- bare, unpassivated (100) TiN, surface Ti atom (bonded to 5 N, and to N of the adsorbate; 0.1 Å above the adsorbate-free surface's top heavy atom) beside the adsorbed product of the step HfCp(NMe2)3 → Hf(C5H5)(NMe2)2* + NMe2*, adsorbed at a surface density of 0.86 × 10¹⁴ per cm²: r2SCAN+rVV10 (remark: the program warned about the relaxation's electronic state; the product may have lower forms) shortest bond length Ti-N 2.10 Å, longest bond length Ti-N 2.28 Å, bond length Ti-N (to the adsorbate) 2.01 Å
- gas-phase reaction [Hf(OH)4]2 → 2 Hf(OH)4: r2SCAN-D4//PBE0-D3(BJ) (remark: not checked against measurements) dissociation enthalpy at 298 K 143.5 kJ/mol